{"compound": "a 5-atom Co cluster on bare α-MoO3(010)", "system": "lowest form found, unreacted with the surface", "method": "PBEsol", "remark": "the same calculation in r2SCAN+rVV10 missed its lab check; an atom lies within the surface; may include a change of the surface itself; includes the cost of raising sunken adatoms to the surface; the flat form isn't level", "single-atom removal energy, referenced to an isolated adatom on the surface [eV]": -0.31}
{"compound": "adsorbed manganese cluster of 5 atoms on clean RuAl(110)", "system": "lowest form found, unreacted with the surface", "method": "PBEsol", "remark": "the same calculation in r2SCAN+rVV10 missed its lab check; a larger cell may hold a lower, longer shape", "single-atom removal energy, referenced to an isolated adatom on the surface [eV]": 0.55}
{"compound": "a 6-atom Ta cluster on β-Si3N4(10-10) with 4.5 NH2 and 4.5 NH per nm²", "system": "lowest form found, unreacted with the surface", "method": "rev-vdW-DF2", "remark": "the same calculation in r2SCAN+rVV10 missed its lab check; may include a change of the surface itself; rests on an intact structure that is metastable against reacting with the surface", "single-atom removal energy, referenced to an isolated adatom on the surface [eV]": 4.57}
{"compound": "a 5-atom Sb cluster on W(110), with half a layer of O in threefold hollows (2×1)", "system": "lowest form found, unreacted with the surface", "method": "r2SCAN+rVV10", "remark": "this method missed its lab check; a larger cell may hold a lower, longer shape; the flat form isn't level", "single-atom removal energy, referenced to an isolated adatom on the surface [eV]": -0.12}
{"compound": "a 6-atom Pt cluster on bare NiAl(110)", "system": "lowest form found, unreacted with the surface", "method": "r2SCAN+rVV10", "remark": "this method missed its lab check; a larger cell may hold a lower, longer shape; rests on an intact structure that is metastable against reacting with the surface", "single-atom removal energy, referenced to an isolated adatom on the surface [eV]": 0.34}
{"compound": "Fe_5 cluster supported on a MoSe2 monolayer", "system": "lowest form found, unreacted with the surface", "method": "PBEsol", "remark": "the same calculation in r2SCAN+rVV10 missed its lab check; rests on an intact structure that is metastable against reacting with the surface; the flat form isn't level", "single-atom removal energy, referenced to an isolated adatom on the surface [eV]": 1.06, "ΔE of fission into supported clusters of size 3 and 2 [eV]": 2.74}
{"compound": "5-atom Pd cluster on the hydroxylated m-HfO2 (-111) surface, with terminal and bridging OH coverages of 2.3 and 2.3 nm⁻²", "system": "lowest form found, unreacted with the surface", "method": "r2SCAN+rVV10", "remark": "this method missed its lab check; may include a change of the surface itself", "single-atom removal energy, referenced to an isolated adatom on the surface [eV]": 0.32}
{"compound": "a 5-atom Co cluster on α-cristobalite SiO2(101) with 4.9 NH2 per nm²", "system": "lowest form found, unreacted with the surface", "method": "r2SCAN+rVV10", "remark": "this method missed its lab check; may include a change of the surface itself; rests on an intact structure that is metastable against reacting with the surface; the surface is metastable, as it has a lower form", "single-atom removal energy, referenced to an isolated adatom on the surface [eV]": 1.58, "ΔE of fission into supported clusters of size 3 and 2 [eV]": 2.63}
{"compound": "Cu_3/θ-TaN(0001) with 1 ML NH occupying the next N sites", "system": "lowest form found, unreacted with the surface", "method": "r2SCAN+rVV10", "remark": "this method missed its lab check; rests on an intact structure that is metastable against reacting with the surface; the program warned about an electronic state; the slab's magnetism may be an artefact; an idealized termination", "single-atom removal energy, referenced to an isolated adatom on the surface [eV]": 1.10}
{"compound": "a 6-atom Sn cluster on Si(111), with one CH3 on each top Si atom", "system": "lowest form found, unreacted with the surface", "method": "rev-vdW-DF2", "remark": "the same calculation in r2SCAN+rVV10 missed its lab check; may include a change of the surface itself", "single-atom removal energy, referenced to an isolated adatom on the surface [eV]": 3.19}